Calculated properties

compound & symmetry & system & method & remark & result \\
\hline
CaCuPt2O6 & Cmmm & - & r²SCAN & - & net spin moment 0.0 μB per atom \\
LiAlSn3O8 & P63mc & temperature: 300 & Boltzmann equation in PET-MAD, on a structure that the potential relaxed and DFT didn't & - & MLIP-BTE fraction of phonon thermal conductivity arising from intermode tunneling at 300 K 4.01 %; τ_4ph⁻¹/τ_tot⁻¹ for heat-carrying phonons at T = 300 K (machine-learned potential, Boltzmann equation) 3.2 %; cutoff MFP giving half of the total lattice thermal conductivity at 300 K by the BTE with a machine-learned force field 52.9 nm; a-axis lattice thermal conductivity at 300 K (BTE, machine-learned potential) 9.52 W m-1 K-1; lattice thermal conductivity along the b axis at 300 K from the Boltzmann transport equation with a machine-learning potential 9.52 W m-1 K-1; κ_L along c at 300 K (MLIP-BTE) 6.66 W m-1 K-1 \\
ScIr3B & Pm-3m & - & revTPSS & - & ρ_calc 15.23 g/cm³; DOS(E_F) 0.42 per eV per atom \\
Cu8Al2Si & C2/m & (112) face & r²SCAN & - & workfunction 4.8 eV \\
inverse perovskite LiSrH3 & Pm-3m & - & r2SCAN+rVV10 & - & pressure coefficient of the mean refractive index 6.86 10⁻³ per GPa; maximum stress-optic coefficient 10.62 per TPa; largest longitudinal-mode acousto-optic figure of merit 2.70 10⁻¹⁵ s³/kg; highest value of the Brillouin figure n⁷p²/(ρv) 208.8 10⁻⁹ m² s/kg \\
Cr3Tc2C4 & R3m & - & a learned potential, Reuss's bound at 300 K, on a structure that the potential relaxed and DFT didn't & - & bulk modulus in the Reuss approximation at 300 K computed with a machine-learned force field 318.8 GPa \\
CsNiO2 & P-1 & - & r2SCAN+U & - & V/N 18 Å3/atom \\
Ag2InBSe4 & I-4 & - & r²SCAN & - & bulk modulus B_0 61 GPa \\
MgPdAs & F-43m & (331) face & PBEsol & - & E_surf 1.0 J m-2 \\
LiMgCoNiGe2 & Pmm2 & - & r²SCAN & - & highest magnetic moment on any atom 1.29 μ_B; μ_0M 0.00 T; magnitude of the spin polarisation P at the Fermi energy 0.00 %; energy by which FM order is favored over the best competing order -24 meV per magnetic atom \\
ZnIn2SnO6 & R3 & - & r²SCAN & - & shear modulus 62 GPa; Young's modulus E 166 GPa \\
LiCu2TaS4 & P-42m & - & HSE06 & - & calculated minimum direct energy gap 3.28 eV; ρ_calc 3.89 g/cm³; ΔE vs. competing phases 6 meV per atom \\
Ti2TaS6 & P-31m & - & r²SCAN & - & net spin moment 0.0 μB per atom \\
Li2Zr3N4 & R-3m & - & r²SCAN & - & r2SCAN resistivity of a square wire of width 8 nm at 300 K 68.8 μΩ cm \\
Be2NiO3 & Cmc2_1 & - & r²SCAN & without scattering by spins & aa component of the lattice thermal conductivity tensor at 300 K (BTE with r2SCAN force constants) 12.83 W m-1 K-1; κ_L along b at 300 K (r2SCAN, phonon BTE) 14.65 W m-1 K-1; lattice thermal conductivity κ_L in the c direction at 300 K from the phonon BTE with the r2SCAN functional 22.71 W m-1 K-1; r2SCAN-BTE orientationally averaged lattice thermal conductivity at 300 K in the isotopically pure limit 16.96 W m-1 K-1; lattice thermal conductivity along the most conductive direction at 300 K (BTE, r2SCAN) 22.71 W m-1 K-1 \\
WTc & P4_2/mmc & (201) face & r²SCAN & - & E_surf 3.2 J m-2 \\
Ta2Ru4ZnSn & R-3m & (11-26) face & r²SCAN & - & E_surf 2.8 J m-2 \\
LiGaTi2O6 & C2/m & - & PBEsol, of the electrons alone, at long wavelengths & - & refr. index 2.246; linear birefringence 0.328 \\
Lu3YO6 & Ia-3 & - & HSE06 & - & calculated minimum direct energy gap 5.53 eV \\
GaO(OH) & R3m & - & r²SCAN & - & bulk modulus B_0 114 GPa \\
V3MoN4 & P6_3/mmc & (10-18) face & r²SCAN & - & workfunction 3.7 eV \\
SrPbNdCoTi2O9 & P3c1 & - & r2SCAN+rVV10 & - & bulk modulus B_0 201 GPa \\
ordered Ga0.25Al0.75N & P3m1 & - & r2SCAN+rVV10 & - & net spin moment 0.0 μB per atom \\
Mg4P6N12Te & I-43m & - & first-order quasi-harmonic phonons in HSE06 (with r2SCAN's k-mesh correction) & - & mean atomic volume at 300 K from the HSE06 hybrid functional with lattice vibrations included 13.01 Å3/atom; fraction of the positive contribution to thermal expansion canceled by modes with negative Grüneisen parameters at 300 K (HSE06) 14 %; linear thermal expansion coefficient along the a axis at 300 K (HSE06) 2.4 ×10⁻⁶ K⁻¹; HSE06 α_b at 300 K 2.4 ×10⁻⁶ K⁻¹; thermal expansion coefficient along the c axis at 300 K (HSE06) 2.4 ×10⁻⁶ K⁻¹; minimum linear thermal expansion coefficient over all directions at 300 K (HSE06) 2.4 ×10⁻⁶ K⁻¹ \\